First-principles data

Q: What does MACE-MPA-0 (machine-learned potential) give for MgLaAg2 in R-3m?
A: The shear modulus (Hill average) is 20.30 GPa, the Young's modulus (Hill average) is 53.95 GPa, the elastic constant C11 is 79.76 GPa, the elastic constant C12 is 35.83 GPa, the elastic constant C13 is 44.26 GPa and the elastic constant C33 is 65.73 GPa.

Task: estimate the DFT (PBEsol) result for ordered In0.125Ga0.875Sb in No. 160.
Answer: shear modulus (Hill average) 28.25 GPa, Young's modulus (Hill average) 71.29 GPa, elastic constant C11 90.86 GPa, elastic constant C12 30.88 GPa, elastic constant C13 26.69 GPa and elastic constant C33 98.34 GPa

Task: estimate the PET-OMat-S (machine-learned potential) result for B5AlN4As2 in No. 156.
Answer: shear modulus (Hill average) 70.01 GPa, Young's modulus (Hill average) 186.9 GPa, elastic constant C11 242.1 GPa, elastic constant C12 161.9 GPa, elastic constant C13 110.1 GPa and elastic constant C33 493.9 GPa

Q: What does MACE-MPA-0 (machine-learned potential) give for ScTiNi4 in No. 216?
A: The shear modulus (Hill average) is 67.87 GPa, the Young's modulus (Hill average) is 179.6 GPa, the elastic constant C11 is 235.6 GPa, the elastic constant C12 is 136.5 GPa, the elastic constant C44 is 83.78 GPa and the Poisson's ratio (Hill average) is 0.323.

Task: estimate the DFT (PBEsol) result for ordered NaSe0.75S0.25 in No. 156.
Answer: shear modulus (Hill average) 12.33 GPa, Young's modulus (Hill average) 31.74 GPa, highest zone-centre vibration of the computed cell 337.9 cm⁻¹, energy of mixing from NaSe and NaS in the P63/mmc structure 6.369 meV/atom, Poisson's ratio (Hill average) 0.287 and longitudinal speed of sound in a polycrystal 3.637 km/s

Task: estimate the PET-OMAD-S (machine-learned potential) result for RuPt3 in No. 47.
Answer: shear modulus (Hill average) 117.1 GPa, Young's modulus (Hill average) 308.0 GPa, Poisson's ratio (Hill average) 0.315, longitudinal speed of sound in a polycrystal 4.706 km/s, transverse speed of sound in a polycrystal 2.446 km/s and elastic Debye temperature 333.8 K

Q: What does PET-OMAD-S (machine-learned potential) give for ordered InSb0.25P0.75 in No. 221?
A: The shear modulus (Hill average) is 29.62 GPa, the Young's modulus (Hill average) is 78.14 GPa, the elastic constant C11 is 159.1 GPa, the elastic constant C12 is 28.35 GPa, the elastic constant C44 is 16.31 GPa and the Poisson's ratio (Hill average) is 0.319.

Task: estimate the PET-OMAD-S (machine-learned potential) result for ScCuZnAl in No. 216.
Answer: shear modulus (Hill average) 44.05 GPa, Young's modulus (Hill average) 114.7 GPa, elastic constant C11 128.9 GPa, elastic constant C12 80.63 GPa, elastic constant C44 65.90 GPa and Poisson's ratio (Hill average) 0.302

Task: estimate the PET-OMat-S (machine-learned potential) result for Mo5Pt in No. 65.
Answer: shear modulus (Hill average) 67.61 GPa, Young's modulus (Hill average) 186.0 GPa, Poisson's ratio (Hill average) 0.375, longitudinal speed of sound in a polycrystal 5.345 km/s, transverse speed of sound in a polycrystal 2.388 km/s and elastic Debye temperature 320.0 K

Task: estimate the MACE-MPA-0 (machine-learned potential) result for Hf4Sn2Bi5Sb in No. 42.
Answer: shear modulus (Hill average) 32.79 GPa, Young's modulus (Hill average) 87.06 GPa, highest zone-centre vibration of the computed cell 164.7 cm⁻¹, energy of mixing from Hf2SnSb3 and Hf2SnBi3 in the P-4m2 structure 12.27 meV/atom, Poisson's ratio (Hill average) 0.328 and longitudinal speed of sound in a polycrystal 3.348 km/s

Task: estimate the DFT (PBEsol) result for SnGe4Si in No. 156.
Answer: shear modulus (Hill average) 40.30 GPa, Young's modulus (Hill average) 99.90 GPa, elastic constant C11 120.4 GPa, elastic constant C12 39.15 GPa, elastic constant C13 30.14 GPa and elastic constant C33 135.4 GPa

Task: estimate the DFT (PBEsol) result for KScIn2I5Cl in No. 1.
Answer: shear modulus (Hill average) 2.94 GPa, Young's modulus (Hill average) 8.16 GPa, Poisson's ratio (Hill average) 0.390, longitudinal speed of sound in a polycrystal 2.002 km/s and transverse speed of sound in a polycrystal 0.850 km/s

Task: estimate the DFT (PBEsol) result for ordered Sc0.5Al0.5N in No. 160.
Answer: shear modulus (Hill average) 54.86 GPa, Young's modulus (Hill average) 148.3 GPa, elastic constant C11 277.5 GPa, elastic constant C12 112.4 GPa and elastic constant C13 95.85 GPa

Q: What does MACE-MPA-0 (machine-learned potential) give for Rh2PtCuAl4 in C222?
A: The shear modulus (Hill average) is 76.61 GPa, the Young's modulus (Hill average) is 200.1 GPa, the Poisson's ratio (Hill average) is 0.306, the longitudinal speed of sound in a polycrystal is 5.667 km/s, the transverse speed of sound in a polycrystal is 2.998 km/s and the elastic Debye temperature is 414.6 K.

Task: estimate the r2SCAN meta-GGA result for LaAsS2 in Cm.
Answer: shear modulus (Hill average) 12.54 GPa, Young's modulus (Hill average) 32.06 GPa, Poisson's ratio (Hill average) 0.279, longitudinal speed of sound in a polycrystal 3.316 km/s and transverse speed of sound in a polycrystal 1.836 km/s

Q: What does EAM (force field) give for WNiCuAl in No. 216?
A: The shear modulus (Hill average) is 44.52 GPa, the Young's modulus (Hill average) is 120.8 GPa, the elastic constant C11 is 168.2 GPa, the elastic constant C12 is 127.0 GPa, the elastic constant C44 is 74.18 GPa and the Poisson's ratio (Hill average) is 0.357.

Task: estimate the SevenNet-0 (machine-learned potential) result for ZnCdTi4O10 in Amm2.
Answer: shear modulus (Hill average) 19.50 GPa, Young's modulus (Hill average) 54.21 GPa, highest zone-centre vibration of the computed cell 940.5 cm⁻¹, energy of mixing from ZnTi2O5 and CdTi2O5 in the Cmcm structure 7.992 meV/atom, Poisson's ratio (Hill average) 0.390 and longitudinal speed of sound in a polycrystal 5.322 km/s

Task: estimate the PET-OMAD-S (machine-learned potential) result for In5AlP6 in No. 156.
Answer: shear modulus (Hill average) 31.22 GPa, Young's modulus (Hill average) 80.95 GPa, elastic constant C11 109.7 GPa, elastic constant C12 48.17 GPa, elastic constant C13 38.51 GPa and elastic constant C33 126.9 GPa

Q: What does DFT (PBEsol) give for Sc2AlN3 in C2/m?
A: The shear modulus (Hill average) is 163.3 GPa, the Young's modulus (Hill average) is 392.4 GPa, the Poisson's ratio (Hill average) is 0.201, the longitudinal speed of sound in a polycrystal is 10.10 km/s and the transverse speed of sound in a polycrystal is 6.176 km/s.

Task: estimate the PET-OMAD-S (machine-learned potential) result for SbInSe3 in P21/m.
Answer: shear modulus (Hill average) 18.98 GPa, Young's modulus (Hill average) 47.32 GPa, Poisson's ratio (Hill average) 0.247, longitudinal speed of sound in a polycrystal 3.079 km/s, transverse speed of sound in a polycrystal 1.785 km/s and elastic Debye temperature 198.1 K

Q: What does PET-MAD-S 1.6 (machine-learned potential) give for SnSi11 in No. 156?
A: The shear modulus (Hill average) is 49.72 GPa, the Young's modulus (Hill average) is 124.0 GPa, the elastic constant C11 is 150.2 GPa, the elastic constant C12 is 51.17 GPa, the elastic constant C13 is 36.52 GPa and the elastic constant C33 is 186.9 GPa.

Q: What does PET-OMAD-S (machine-learned potential) give for KRbAl2Te4 in P2/m?
A: The shear modulus (Hill average) is 3.83 GPa, the Young's modulus (Hill average) is 10.33 GPa, the Poisson's ratio (Hill average) is 0.348, the longitudinal speed of sound in a polycrystal is 2.025 km/s, the transverse speed of sound in a polycrystal is 0.977 km/s and the elastic Debye temperature is 99.37 K.

Task: estimate the PET-OMat-S+D3(BJ) (machine-learned potential) result for OsHBr6 in No. 12.
Answer: shear modulus (Hill average) 8.23 GPa, Young's modulus (Hill average) 20.07 GPa and Poisson's ratio (Hill average) 0.219

Task: estimate the PET-OMat-S (machine-learned potential) result for CuHg2GaTeS3 in Cm.
Answer: shear modulus (Hill average) 21.18 GPa, Young's modulus (Hill average) 55.93 GPa, highest zone-centre vibration of the computed cell 296.4 cm⁻¹, energy of mixing from CuHg2GaTe4 and CuHg2GaS4 in the I-42m structure 21.50 meV/atom, Poisson's ratio (Hill average) 0.320 and longitudinal speed of sound in a polycrystal 3.564 km/s

Q: What does SevenNet-l3i5 (machine-learned potential) give for CaRhSn5 in P4/mmm?
A: The shear modulus (Hill average) is 11.29 GPa, the Young's modulus (Hill average) is 31.91 GPa, the elastic constant C11 is 87.05 GPa, the elastic constant C12 is 52.60 GPa, the elastic constant C13 is 53.24 GPa and the elastic constant C33 is 67.81 GPa.

Task: estimate the DFT (PBEsol) result for Ba4PbO5 in No. 79.
Answer: shear modulus (Hill average) 38.28 GPa, Young's modulus (Hill average) 97.37 GPa, elastic constant C11 129.1 GPa, elastic constant C12 46.00 GPa and elastic constant C13 41.69 GPa

Task: estimate the rVV10 result for BiSb3Se6 in Pm.
Answer: shear modulus (Hill average) 22.24 GPa, Young's modulus (Hill average) 55.82 GPa and Poisson's ratio (Hill average) 0.255

Q: What does DFT (PBEsol) give for Al6NP4As in P3m1?
A: The shear modulus (Hill average) is 37.23 GPa, the Young's modulus (Hill average) is 98.20 GPa, the elastic constant C11 is 134.4 GPa, the elastic constant C12 is 75.34 GPa and the elastic constant C13 is 51.76 GPa.

Task: estimate the DFT (PBEsol) result for LuO2 in No. 12.
Answer: shear modulus (Hill average) 75.32 GPa, Young's modulus (Hill average) 197.0 GPa, Poisson's ratio (Hill average) 0.308, longitudinal speed of sound in a polycrystal 5.337 km/s and transverse speed of sound in a polycrystal 2.811 km/s

Q: What does PET-OMat-S (machine-learned potential) give for MoRuRhPt in No. 47?
A: The shear modulus (Hill average) is 153.4 GPa, the Young's modulus (Hill average) is 387.9 GPa, the Poisson's ratio (Hill average) is 0.264, the longitudinal speed of sound in a polycrystal is 5.830 km/s, the transverse speed of sound in a polycrystal is 3.302 km/s and the elastic Debye temperature is 447.3 K.

Q: What does MACE-MPA-0 (machine-learned potential) give for Ti2TaAl3 in P2/m?
A: The shear modulus (Hill average) is 68.93 GPa, the Young's modulus (Hill average) is 178.5 GPa, the Poisson's ratio (Hill average) is 0.295, the longitudinal speed of sound in a polycrystal is 6.244 km/s, the transverse speed of sound in a polycrystal is 3.368 km/s and the elastic Debye temperature is 441.5 K.

Task: estimate the PET-OMat-S (machine-learned potential) result for ordered Al0.75In0.25P0.5As0.25Sb0.25 in No. 1.
Answer: shear modulus (Hill average) 35.33 GPa, Young's modulus (Hill average) 89.35 GPa, highest zone-centre vibration of the computed cell 410.5 cm⁻¹, energy of mixing from In4P2AsSb and Al4P2AsSb in the I-4 structure 2.708 meV/atom, Poisson's ratio (Hill average) 0.264 and Vickers hardness (empirical estimate) 5.336 GPa